Computed values

| Crystal | Case | Theory | Remark | Most stable charge state for EF at the valence band maximum of monoclinic HfO2 [e] | Thermodynamically stable charge q with EF at EC of monoclinic HfO2 [e] |
|---|---|---|---|---|---|
| interstitial H near the interface of monoclinic HfO2(001) on amorphous SiO2 | 1.5 Å into the amorphous SiO2 from interface 1, bonded to 1 O at charge +1, bonded to 1 Si at charge -1 | r2SCAN | one site in one model; shallow levels aren't counted | 1 | -1 |